First-principles data

| compound | case | theory | remark | result |
|---|---|---|---|---|
| V_O near the a-ZrO2/a-SiO2 interface | at a depth of 4.0 Å in amorphous ZrO2 from interface 2, 3-fold coordinated by Zr | HSE06 | one site in one model; this method missed its lab check | isotropic Zr-91 hyperfine coupling of the atom with the most spin (charge state -1) 48.8 MHz |
| interstitial H atom in the vicinity of the a-ZrO2/a-Al2O3 interface | z = 1.9 Å into a-ZrO2 (z = 0 at interface 2), nearest bonded atoms 1 O at q = +1 and 2 Zr at q = -1 | HSE06 | one site in one model; the H stays a proton, with its electrons on the stack's own atoms; this method missed its lab check | isotropic Zr-91 hyperfine coupling of the atom with the most spin (charge state 0) 38.9 MHz |